Computed values

With DFT-PBEsol, we obtain for Bi₂RuAlO₆ (space group R3̄) a formation energy per atom of -1.59 eV/atom.
Calculations on Au₃Ag₂Cu₂Al₂ (space group P3m1) with DFT-PBEsol yield a cell length a of 4.398 Å, a unit cell dimension c of 8.233 Å, a theoretical density of 11.89 g/cm³ and an avg. NN distance r_NN of 2.634 Å.
With DFT (r2SCAN), we obtain for In₂AlP₂Sb (space group I4̄m2) a lowest q = 0 optical phonon frequency ν_opt (minus sign if imaginary) of 48.21 1/cm.
With DFT-PBE, we obtain for ordered Ba₀.₅Ca₀.₅Al₃.₅Ga₀.₅ (space group P2) (ε_biax = -2% in the (010) plane) a ΔE vs. the undeformed cell of 6.024 meV atom⁻¹ and a direction-averaged in-plane stress σ_ip (positive for tension) of -2.174 GPa.
With DFT-PBE, we obtain for NiAl2 (space group Immm) (-2.4% biaxial strain in the (001) plane) an average volume per atom of 13.3 Å³/atom.
Calculations on NaCoMnF₆ (space group P4₂nm) with PBE+U yield a cell length a of 4.846 Å and a unit cell dimension c of 9.764 Å.
Calculations on ordered AlSb₀.₂₅P₀.₇₅ (space group P4̄3m) (in the unit cell of Al₄AsP₃) with DFT-PBEsol yield a bulk elastic modulus of 98 GPa.
Calculations on Mg₃Sb₂ (space group P3̄m1) with DFT-PBEsol (remark: doubtful: the gap is so narrow that the bands may be inverted) yield a m_e* of 0.29 mₑ.
With DFT-PBEsol, we obtain for Zn₃S₂Se (space group P3m1) (under biaxial strain of +3.6% in the (0001) plane, other dimensions fixed) a ΔE vs. the undeformed cell of 26.07 meV atom⁻¹ and a direction-averaged in-plane stress σ_ip (positive for tension) of 5.429 GPa.
Calculations on HfSnO₄ (space group P4/mmm) (pressurized to 12 GPa) with DFT (r2SCAN) yield an average volume per atom of 10.3 Å³/atom.
With mBJ, we obtain for Li₂PtF₆ (space group P4₂/mnm) (ε_biax = +3% in the (001) plane) a theoretical lowest direct band-gap energy E_dir of 3.944 eV.
With TPSS, we obtain for CsAlS2 (space group Fd-3m) (remark: doubtful) a hole effective mass m_h* harmonically averaged over directions of 0.933 mₑ.
With rigid-ion Morse (force field), we obtain for Zn₂NiO₃ (space group P3̄m1) (ε_biax = -3% in the (0001) plane) an average volume per atom of 8.7 Å³/atom.
Calculations on ZrTiSi2 (space group Pmn21) (-1% uniaxial strain along [001]) with DFT-PBEsol yield a cell length a of 3.708 Å, a cell parameter along the b axis of 6.714 Å, a unit cell dimension c of 5.089 Å, a theoretical density of 5.117 g/cm³, an avg. NN distance r_NN of 2.521 Å and a d_min(Zr–first shell) of 2.664 Å.
Calculations on InB₂N₃ (space group P3m1) with DFT-PBEsol (remark: doubtful) yield a C44 of 96.75 GPa, a ν_H of 0.301, an aggregate compressional wave velocity V_P of 8.097 km/s, an aggregate shear-wave velocity V_S of 4.323 km/s and a Θ_D (elastic) of 700.2 K.
With DFT-PBE, we obtain for YAl₂Si₂ (space group P3̄m1) (pressurized to 6 GPa) a theoretical bandgap energy of 0.00 eV. As measured, YAl2Si2 (CaAl2Si2 type, P-3m1) at ambient pressure has a band gap of 0 eV (a metal, no gap).
With DFT (LDA), we obtain for CuBiSbCl (space group P3m1) a m_e* of 0.29 mₑ.
Calculations on La₂BiAlO₆ (space group P4/mmm) with LAK yield an average volume per atom of 14.5 Å³/atom.
With DFT-PBEsol, we obtain for MnFeCo4Ni2 (space group P3m1) a density of electronic states g(E) within roughly 0.2 eV on either side of the Fermi level of 1.143 states/eV per atom, an electron spin polarization in an energy window around E_F of -27.78 % and a largest local spin magnetic moment μ_spin of 2.234 μB.
With rSCAN, we obtain for Mn₃Co₄Ni (space group Amm2) (remark: doubtful: it includes the strain energy of another functional's geometry) a formation energy per atom of 0.37 eV/atom.
With RPBE, we obtain for CuGaSSe (space group Cc) a m_e* of 0.08 mₑ.
With HSEsol, we obtain for Sc2Ge2Te5 (space group P-3m1) (+1.2% uniaxial strain along [11-20]) a theoretical lowest direct band-gap energy E_dir of 1.030 eV.
With DFT (LDA), we obtain for ordered In₀.₅Al₀.₅N (space group I4̄2d) a theoretical bandgap energy of 1.57 eV. Experiment gives In0.5Al0.5N (alloy, wurtzite, P63mc) an optical gap of 2.56 eV (film, sputtered on sapphire, degenerate n-type 10^20-10^21 cm-3, Burstein-Moss shifted).
Calculations on MgLaScO₄ (space group I4mm) with DFT-PBE yield a m_e* of 0.61 mₑ.
With DFT (r2SCAN), we obtain for Ag₅NiF₈ (space group R3̄m) a largest local spin magnetic moment μ_spin of 1.820 μB.
Calculations on Sr₃ZrTi₂O₉ (space group P3̄m1) (ε_[0001] = +1.5%, uniaxial) with rigid-ion Morse (force field) yield an average volume per atom of 12.9 Å³/atom.
With BLYP, we obtain for BiP₃Se₂Te₄ (space group Imm2) a density of electronic states g(E) within roughly 0.2 eV on either side of the Fermi level of 0.531 states/eV per atom.
Calculations on In3GaTeSe3 (space group Cm) (+1% uniaxial strain along [001]) with HSE06@PBE yield a theoretical lowest direct band-gap energy E_dir of 0.796 eV.
With DFT-PBEsol, we obtain for CoCu₂Sn (space group P4mm) an average volume per atom of 13.4 Å³/atom.
Calculations on ordered Sn₀.₅Si₀.₅O₂ (space group P2₁) (ε_[100] = +2.4%, uniaxial) with MACE-MPA-0 (machine-learned potential) yield a ΔE vs. the undeformed cell of 1.480 meV atom⁻¹ and an applied uniaxial stress (σ > 0 for tension) of 1.309 GPa.
With DFT-PBE, we obtain for RuNiCo3 (space group I4mm) a formation energy per atom of 0.20 eV/atom.
With DFT-PBEsol, we obtain for CaIn₂Se₄ (space group I4̄2m) a hole effective mass m_h* harmonically averaged over directions of 1.466 mₑ.